DFT results

Formula; Space group; Case; Method; Remark; Result
aqueous oxidation of the Si-Si bond of SiH2(OH)-Si(GeH3)3 (a cluster model of SiGe) by peracetic acid; -; stepwise oxidation mechanism, 3 additional explicit waters, etchant concentration 1 mol/L; ωB97M-V/SMD//B3LYP-D4; "this method missed its lab check; the change with temperature is unreliable"; "Gibbs free energy barrier at 80 °C (largest rise from the reactants or any preceding minimum) 92.0 kJ/mol; log10 of the Eyring rate constant per bond (s⁻¹) at 80 °C and 1 M etchant -0.7"
alpha-quartz SiO2; P3221; P on O's site, charge 0, spin 1/2, about C1 symmetry, nucleus: Si with 3 O at 1.61 to 1.62 Å and 1 P at 2.17 Å, 2.17 Å from the atom with the most spin, mean of 2 alike; r2SCAN on HSE06 geometries; -; Voronoi spin population of the atom 0.018 electrons
reaction dmpd* + O* → CH3C(CH2)CHC(CH2)CH2* + OH* on Ru(10-15); -; dmpd: 2,4-dimethylpentadienyl; harmonic transition-state theory on rev-vdW-DF2; this method missed its lab check on barriers; "log10 of the forward reaction rate per site in s⁻¹ at unit coverages and 200 °C -4.5; log10 of the forward reaction rate per site in s⁻¹ at unit coverages and 300 °C -1.5; log10 of the forward reaction rate per site in s⁻¹ at unit coverages and 400 °C 0.7; log10 of the site-normalized backward rate constant in s⁻¹ at unit coverages, 300 °C 0.8"
amorphous TiO₂ surface with 4.1 OH groups per nm² after bis(ethylcyclopentadienyl)ruthenium reacts with O-H* to form O-Ru(EtCp)* and release ethylcyclopentadiene; -; reaction Ru(EtCp)* + H2 → RuH* + EtCpH, 1.46 nm² supercell; r2SCAN+rVV10; "not checked against measurements; one patch of a glass that a learned potential made; other bonds change too"; "reaction energy from the separated reactants to the adsorbed products -0.28 eV; ΔEr for non-interacting reactants going to non-interacting products 2.23 eV; E_des of the gaseous product 2.51 eV"
reaction H₂O* + F* → HF* + OH* on the Mo(321) surface; -; -; RPBE//rev-vdW-DF2; -; Ea relative to separately adsorbed reactants 0.64 eV
TiN(111)/orthorhombic Hf₀.₅Zr₀.₅O₂/TiN(111) stack with 5.6 additional O atoms per nm²; -; "Hf atom (bonded to 7 O at 2.02 to 2.37 Å; 5.4 Å into the orthorhombic Hf0.5Zr0.5O2 from the electrode's outer plane that the polarization points away from) in a stack"; r²SCAN; "one small model of the interface; the oxide has a head-to-head domain wall"; Hf Bader charge (ground state) 2.73 e
an isolated pair of neutral Ar and Ca atoms; -; lowest electronic state found, spin-unrestricted; scalar-relativistic MP2; unlike r2SCAN's; "twice the total spin projection (2S_z) at 0.2 Å 4; twice the total spin projection (2S_z) at 0.25 Å 0.00; twice the total spin projection (2S_z) at 0.7 Å 2"
bilayer of α-In2Se3-type Ga2Se3 (fourfold side up) on α-In2Se3-type Ga2Se3 (fourfold side down) in AbBcA BcAaB stacking; -; stacking sequence read from the bottom up, capital letters denote anions; optB86b-vdW; "not checked against measurements; sensitive to the choice of valence shells"; vertical separation between the closest atomic planes of neighboring layers 3.033 angstrom
wurtzite GaN containing 8.33 at.% indium relative to total cations; -; (0001) epitaxial film, -3% biaxial strain, alloy modeled by one Ga₄₄In₄N₄₈ SQS; DFT-LDA; not checked against measurements; "static relative permittivity εr normal to c at constant strain 9.32; ε33^S (static) 10.66"
amorphous InGaZnO4 (cooled at 3 K/ps); -; "O atom (bonded to 1 In, 1 Ga and 1 Zn; 3.34 Å from the defect) at interstitial H (charge +1; as a hydroxyl; nearest metals Ga at 2.3 Å, Ga at 2.6 Å, In at 2.8 Å, In at 3.1 Å and In at 3.1 Å)"; r²SCAN; "such values missed their lab check; a learned potential made the glass"; "NQCC C_Q for ¹⁷O 5.57 MHz; η (EFG) 0.17"
surface reaction PtCl(CO)* → Pt(CO)* + Cl* on the Si-terminated PtSi(011) surface (axes b < a < c); -; -; harmonic transition-state theory on rev-vdW-DF2; this method missed its lab check on barriers; "log10(kf/s⁻¹) at 200 °C 11.5; log10(kf/s⁻¹) at 300 °C 11.6; log10(kf/s⁻¹) at 400 °C 11.7; log10 of the site-normalized backward rate constant in s⁻¹ at unit coverages, 300 °C 5.2"
4H-SiC; P63mc; Mo on Si's site, on the quasi-cubic site of Si, net spin 2 μB at charge 0 and 3 μB at charge -1; HSE06 + one-dimensional multiphonon theory; "the spin is unsure; depends on where the coupling is taken; such values missed their lab check badly, and real capture can be far faster"; "direct non-radiative multiphonon capture cross-section for electrons at 300 K, defect initially in charge state 0 1.8e-15 cm²; direct non-radiative multiphonon capture cross-section for electrons at 150 K, defect initially in charge state 0 2.6e-15 cm²; direct non-radiative multiphonon capture cross-section for electrons at 450 K, defect initially in charge state 0 1.4e-15 cm²; electron capture coefficient Cn at 300 K by direct multiphonon capture, initial charge state 0 3.5e-08 cm³/s; activation energy of the electron capture cross-section near 300 K, charge state 0 -0.02 eV"
gas-phase dissociative electron attachment e⁻ + GeMe(OMe) → Ge(OMe)⁻ + CH3; -; -; B2GP-PLYP-D3(BJ)//ωB97X-D3(BJ); not checked against measurements; thermochemical threshold at 0 K 2.13 eV
C; Fd-3m; Te on C's site, charge -1, 1 unpaired electron, Te relaxed off the site; r²SCAN; -; off-centre shift of tellurium relative to the lattice site 0.57 angstrom
defect complex of an oxygen vacancy and an added nitrogen atom near the a-SiO₂/a-InGaZnO₄ heterointerface; -; z = 2.2 Å into amorphous InGaZnO₄, with z = 0 at interface 1; r²SCAN; "one site in one model; the glass itself may hold the carrier; includes a wider rearrangement of the stack; the same calculation in HSE06 missed its lab check"; +2/-1 trap level above the valence band edge of amorphous InGaZnO₄ 0.92 eV
bare W(110); -; "reaction HfCp(NMe2)3 → C11H22HfN3* + H* (by C-H scission; HfCp(NMe2)3 = (cyclopentadienyl)tris(dimethylamido)hafnium), 1.13 nm² cell, gas at 10 Pa"; transition-state theory on r2SCAN+rVV10; "this method missed its lab check on sticking probabilities; assumes that the H is carried off; crowded by its periodic images; the adsorbed molecule has a nearly broken bond"; "log10(net TOF / s⁻¹) at 150 °C, without competing reactions -0.4; log10(net TOF / s⁻¹) at 250 °C, without competing reactions 1.7; log10(net TOF / s⁻¹) at 350 °C, without competing reactions 3.1; log10(net TOF / s⁻¹) at 450 °C, without competing reactions 3.8"
Si0.5Ge0.5(100)-(2×1), with one H on each dimer atom; -; etch step (*Ge)2(*SiH)GeH + H2O2(g) → (*Ge)(*SiH)GeH(OH) + *Ge(OH) (H2O2 breaking the Ge-Ge back bond), 1.22 nm² cell; r2SCAN+rVV10; "one random arrangement of the alloy; other bonds change too"; zero-point contribution to the reaction energy, referenced to the separated reactants and taken to the product 0.04 eV
diamond cubic Si; Fd3̄m, No. 227; substitutional Fe (FeSi), lowest-energy structure taken separately for each charge; DD-r2SCAN; -; "relaxation volume (charge state -1, electron reservoir at the VBM) 2.4 Å^3; relaxation volume in charge state -1 with the Fermi level at the conduction band minimum 5.1 Å^3; linear strain dependence of the formation energy under in-plane biaxial tension on (001), defect charge -1, Fermi level pinned at the valence band edge -19 meV/%; dE^f/dε under [110] uniaxial tension, charge state -1, EF = EV -9 meV/%"
gas-phase reaction Pt(CH3)2(CO)2 → Pt(CH3)(CO)2 + CH3; -; -; a collision-limit estimate on ωB97M(2)//PBE0-D3(BJ) with Lindemann falloff; not checked against measurements; upper bound on the rate constant as log10(k/s⁻¹), 300 °C, 100 Pa N₂ -7.6
second intermediate (INT2) in Si-N bond cleavage by HF₂⁻(aq) in silicon nitride represented by the cluster Si(NH₂)₂F-NHSiH₃; -; "3 further explicit waters, etchant at 1 mol/L, associative path; at this point: adduct"; B3LYP-D4/C-PCM; -; Si–N distance to the leaving group 1.831 angstrom
Ta; Im3̄m, No. 229; -; r²SCAN; -; bulk modulus from uniform scaling of the cell at fixed fractional coordinates 202 GPa
a free-standing (111) film of 5 cation layers cut from non-polar orthorhombic (Pbcn) HfO2; -; indexed on a 4.9 × 5.7 × 5.2 Å cell, with 1 HF taken up on each face per 48 Å² cell; r2SCAN+rVV10; not checked against measurements; "interlayer separation Δz between cation planes 1 and 2 (plane 1 at the surface, two-face average) 3.024 angstrom; interlayer separation Δz between cation planes 2 and 3 (plane 1 at the surface, two-face average) 3.030 angstrom"
MoO(NH₂)Cl₃* dissociation to MoO(NH₂)Cl₂* and Cl* on the Mo/N termination of β-Mo₂N(001); -; -; harmonic transition-state theory on r2SCAN+rVV10//rev-vdW-DF2; the same calculation in rev-vdW-DF2 missed its lab check on barriers; "log10(kf/s⁻¹) at 200 °C 11.2; log10(kf/s⁻¹) at 300 °C 11.5; log10(kf/s⁻¹) at 400 °C 11.7; log10 of the site-normalized backward rate constant in s⁻¹ at unit coverages, 300 °C 3.8"
an O vacancy in amorphous In-Ga-Zn oxide (In:Ga:Zn = 1:1:2); -; 162-atom sample no. 1, Fermi level at the conduction band minimum, against ½O2; HISS; "a learned potential made the glass; not checked against measurements; corrected for the glass's own relaxation"; lowest defect formation energy over all sites, charge state +2 3.73 eV
pristine free-standing hexagonal SiO₂ bilayer with one N atom on it; -; landing-site geometry; r2SCAN+rVV10; -; total magnetic moment 3 μB
isolated Na⁰–In⁰ atom pair; -; most stable electronic state found, plus sign indicates excess positive charge on the In side; scalar-relativistic r2SCAN; -; "μ at 0.5 Å separation -0.36 D; μ at 0.6 Å separation 0.36 D; μ at 0.7 Å separation 0.25 D; μ at 0.8 Å separation -0.05 D; μ at 0.9 Å separation 1.26 D; μ at 1 Å separation -3.34 D"
gas-phase ligand exchange Al(CH3CH(CH3)O)(CH3)2 + BH3 → AlH(CH3)2 + BH2OCH(CH3)2; -; -; PBE0-D3(BJ)//ωB97X-D3(BJ); not checked against measurements; reaction enthalpy ΔHr (298 K) -20.1 kJ/mol
bixbyite In2O3; Ia-3; Hg on In's site, in its lowest form at each charge; HSE; not checked against measurements; "minimum principal component of the elastic dipole tensor, charge state +1, Fermi level at the valence band maximum (positive for expansion) -1.6 eV; intermediate principal component of the defect elastic dipole in charge state +1, Fermi energy at the valence-band maximum, positive for a defect that expands the host 4.6 eV; elastic dipole tensor, max. principal value (q = +1, EF at VBM, > 0 for expansion) 9.1 eV"
aqueous-phase [Au(C₃H₄N₂)(OH)(H₂O)₂]2+; -; "square planar, singlet, ligand bound by 1 ring N, protonated at ring N; ligand, in any protonation state: imidazole"; ωB97M-V/SMD//B3LYP-D4 with 12 explicit outer waters; -; total IAO charge on the outer water molecules 0.58 e
an isolated pair of neutral Ni and Mo atoms; -; lowest electronic state found, relative to the separate atoms; scalar-relativistic ωB97M-V; not checked against measurements; "V(r = 0.25 Å) 11867.7 eV; V(r = 0.3 Å) 7603.4 eV; V(r = 0.35 Å) 5098.8 eV; V(r = 0.4 Å) 3546.0 eV; V(r = 0.45 Å) 2523.0 eV; V(r = 0.5 Å) 1846.1 eV"
β-Si₃N₄(0001) with 6.0 OH/nm² and 6.0 NH/nm²; -; "band of the torsion of OH bonded to Si (mixed with the bend of NH bonded to two Si; 3 modes per cell), cell area 1.5 nm²"; GGA-PBEsol; "not checked against measurements; less sure, as it couples to atoms that were held"; infrared intensity I⊥ (per cell, field perpendicular to the surface plane) 22 km/mol
ZrAl₃; I4/mmm, No. 139; oxygen atoms inserted at random interstitial positions, Al3Zr-type structure, defect concentration 12.0 per 100 sites of the host lattice; LDA on PBEsol geometries; -; density of states at the Fermi level 0.33 states/(eV atom)